At the r2SCAN level, Sc4MgRh2Ga (R-3m) shows a σ_abs/V for a small spherical nanoparticle in water at λ = 400–700 nm of 16 μm²/μm³ and a σ_abs/V for a small spherical nanoparticle in water at λ = 700–1350 nm of 8.7 μm²/μm³.
At the r2SCAN level, ordered La2ZnIn0.5Al0.5 (R-3m) shows a σ_abs/V for a small spherical nanoparticle in water at λ = 400–700 nm of 16 μm²/μm³ and a σ_abs/V for a small spherical nanoparticle in water at λ = 700–1350 nm of 4.4 μm²/μm³.
At the r²SCAN+rVV10 level, SrCaCuSb2 (Cmc21) shows a σ_abs/V for a small spherical nanoparticle in water at λ = 400–700 nm of 8.2 μm²/μm³ and a σ_abs/V for a small spherical nanoparticle in water at λ = 700–1350 nm of 12 μm²/μm³.
At the r2SCAN level, TaCoRu (P63/mmc) shows a σ_abs/V for a small spherical nanoparticle in water at λ = 400–700 nm of 8.2 μm²/μm³ and a σ_abs/V for a small spherical nanoparticle in water at λ = 700–1350 nm of 3.6 μm²/μm³.
According to r2SCAN, CoPt5 (P4/mmm) has a σ_abs/V for a small spherical nanoparticle in water at λ = 400–700 nm of 12 μm²/μm³ and a σ_abs/V for a small spherical nanoparticle in water at λ = 700–1350 nm of 2.5 μm²/μm³.
At the r²SCAN+rVV10 level, TiNbS4 (P2/m) shows a σ_abs/V for a small spherical nanoparticle in water at λ = 400–700 nm of 19 μm²/μm³ and a σ_abs/V for a small spherical nanoparticle in water at λ = 700–1350 nm of 6.7 μm²/μm³.
At the r2SCAN level, Ca2Rh3ZnAs4 (P-4m2) shows a σ_abs/V for a small spherical nanoparticle in water at λ = 400–700 nm of 26 μm²/μm³ and a σ_abs/V for a small spherical nanoparticle in water at λ = 700–1350 nm of 6.9 μm²/μm³.
According to r2SCAN, PtBiAs (P213) has a σ_abs/V for a small spherical nanoparticle in water at λ = 400–700 nm of 9.0 μm²/μm³ and a σ_abs/V for a small spherical nanoparticle in water at λ = 700–1350 nm of 2.9 μm²/μm³.
According to r2SCAN, Sr2Ir4InSn3 (P-4m2) has a σ_abs/V for a small spherical nanoparticle in water at λ = 400–700 nm of 23 μm²/μm³ and a σ_abs/V for a small spherical nanoparticle in water at λ = 700–1350 nm of 5.3 μm²/μm³.
According to r²SCAN+rVV10, La4GeSb2Te (P2/m) has a σ_abs/V for a small spherical nanoparticle in water at λ = 400–700 nm of 13 μm²/μm³ and a σ_abs/V for a small spherical nanoparticle in water at λ = 700–1350 nm of 6.4 μm²/μm³.
At the r2SCAN level, Zr3Cu4Zn4 (Immm) shows a σ_abs/V for a small spherical nanoparticle in water at λ = 400–700 nm of 16 μm²/μm³ and a σ_abs/V for a small spherical nanoparticle in water at λ = 700–1350 nm of 4.8 μm²/μm³.
At the r2SCAN level, AgIn4F12 (I4/mmm) shows a σ_abs/V for a small spherical nanoparticle in water at λ = 400–700 nm of 1.7 μm²/μm³ and a σ_abs/V for a small spherical nanoparticle in water at λ = 700–1350 nm of 37 μm²/μm³.
According to r2SCAN, D0a TaNi3 has a σ_abs/V for a small spherical nanoparticle in water at λ = 400–700 nm of 8.8 μm²/μm³ and a σ_abs/V for a small spherical nanoparticle in water at λ = 700–1350 nm of 3.6 μm²/μm³.
According to r2SCAN, Ni12GaB5 (Immm) has a σ_abs/V for a small spherical nanoparticle in water at λ = 400–700 nm of 18 μm²/μm³ and a σ_abs/V for a small spherical nanoparticle in water at λ = 700–1350 nm of 4.4 μm²/μm³.
At the r2SCAN level, ScMgPt2 (Cmmm) shows a σ_abs/V for a small spherical nanoparticle in water at λ = 400–700 nm of 29 μm²/μm³ and a σ_abs/V for a small spherical nanoparticle in water at λ = 700–1350 nm of 3.6 μm²/μm³.
At the r2SCAN level, V3WIr4 (Cmmm) shows a σ_abs/V for a small spherical nanoparticle in water at λ = 400–700 nm of 7.3 μm²/μm³ and a σ_abs/V for a small spherical nanoparticle in water at λ = 700–1350 nm of 4.2 μm²/μm³.
At the r2SCAN level, Cu3Au8In2 (Cmmm) shows a σ_abs/V for a small spherical nanoparticle in water at λ = 400–700 nm of 22 μm²/μm³ and a σ_abs/V for a small spherical nanoparticle in water at λ = 700–1350 nm of 2.1 μm²/μm³.
According to r2SCAN, Y3Ir2PtIn2Sn (Amm2) has a σ_abs/V for a small spherical nanoparticle in water at λ = 400–700 nm of 15 μm²/μm³ and a σ_abs/V for a small spherical nanoparticle in water at λ = 700–1350 nm of 6.3 μm²/μm³.
At the r2SCAN level, Fe7Zn (I4/mmm) shows a σ_abs/V for a small spherical nanoparticle in water at λ = 400–700 nm of 16 μm²/μm³ and a σ_abs/V for a small spherical nanoparticle in water at λ = 700–1350 nm of 5.4 μm²/μm³.
At the r2SCAN level, Y6Pd5Pt (Cmmm) shows a σ_abs/V for a small spherical nanoparticle in water at λ = 400–700 nm of 33 μm²/μm³ and a σ_abs/V for a small spherical nanoparticle in water at λ = 700–1350 nm of 8.2 μm²/μm³.
At the r2SCAN level, Sr5Si6 (Cmmm) shows a σ_abs/V for a small spherical nanoparticle in water at λ = 400–700 nm of 10 μm²/μm³ and a σ_abs/V for a small spherical nanoparticle in water at λ = 700–1350 nm of 11 μm²/μm³.
At the r2SCAN level, HoOsB4 (Pbam) shows a σ_abs/V for a small spherical nanoparticle in water at λ = 400–700 nm of 10 μm²/μm³ and a σ_abs/V for a small spherical nanoparticle in water at λ = 700–1350 nm of 6.8 μm²/μm³.
According to r²SCAN+rVV10, HgSn2Bi2 (C2/m) has a σ_abs/V for a small spherical nanoparticle in water at λ = 400–700 nm of 8.1 μm²/μm³ and a σ_abs/V for a small spherical nanoparticle in water at λ = 700–1350 nm of 1.7 μm²/μm³.
At the r2SCAN level, Y10Sn4C3 (I4/mmm) shows a σ_abs/V for a small spherical nanoparticle in water at λ = 400–700 nm of 15 μm²/μm³ and a σ_abs/V for a small spherical nanoparticle in water at λ = 700–1350 nm of 4.8 μm²/μm³.
At the r2SCAN level, Ta4W3Mn (P4/mmm) shows a σ_abs/V for a small spherical nanoparticle in water at λ = 400–700 nm of 13 μm²/μm³ and a σ_abs/V for a small spherical nanoparticle in water at λ = 700–1350 nm of 4.7 μm²/μm³.
According to r2SCAN, HfPd8In2 (C2/m) has a σ_abs/V for a small spherical nanoparticle in water at λ = 400–700 nm of 15 μm²/μm³ and a σ_abs/V for a small spherical nanoparticle in water at λ = 700–1350 nm of 5.4 μm²/μm³.
According to r2SCAN, ScHf3As4 (I4/mmm) has a σ_abs/V for a small spherical nanoparticle in water at λ = 400–700 nm of 16 μm²/μm³ and a σ_abs/V for a small spherical nanoparticle in water at λ = 700–1350 nm of 13 μm²/μm³.
According to r2SCAN, ordered Mg0.5Zn0.5In7 (P4/mmm) has a σ_abs/V for a small spherical nanoparticle in water at λ = 400–700 nm of 3.1 μm²/μm³ and a σ_abs/V for a small spherical nanoparticle in water at λ = 700–1350 nm of 0.88 μm²/μm³.
At the r2SCAN level, MgIn6Sn (P4/mmm) shows a σ_abs/V for a small spherical nanoparticle in water at λ = 400–700 nm of 3.5 μm²/μm³ and a σ_abs/V for a small spherical nanoparticle in water at λ = 700–1350 nm of 0.97 μm²/μm³.
At the r2SCAN level, ZrPt6Zn5 (Cmmm) shows a σ_abs/V for a small spherical nanoparticle in water at λ = 400–700 nm of 13 μm²/μm³ and a σ_abs/V for a small spherical nanoparticle in water at λ = 700–1350 nm of 5.0 μm²/μm³.
At the r2SCAN level, Mg3AlSn2 (Cmmm) shows a σ_abs/V for a small spherical nanoparticle in water at λ = 400–700 nm of 7.0 μm²/μm³ and a σ_abs/V for a small spherical nanoparticle in water at λ = 700–1350 nm of 3.9 μm²/μm³.
According to r2SCAN, Fe3Pd2Pt (Cmmm) has a σ_abs/V for a small spherical nanoparticle in water at λ = 400–700 nm of 14 μm²/μm³ and a σ_abs/V for a small spherical nanoparticle in water at λ = 700–1350 nm of 5.3 μm²/μm³.